crystal	case	functional	remark	unrelaxed binding energy of Br (cost of removal as a neutral atom, all atoms fixed) [eV]
dimerized Si(100) (2×1) carrying 0.8 Br atoms/nm² on former H sites of an adlayer of one H per dimer atom	recoil ejection of Br from the surface, momentum imparted along the outward normal to the topmost atom, Br, held to the surface by 1 Br-Si bond, 1.18 nm² surface cell at 0 K	r2SCAN+rVV10 on r2SCAN geometries	the same calculation in r2SCAN missed its lab check on differences between elements' cohesive energies	3.78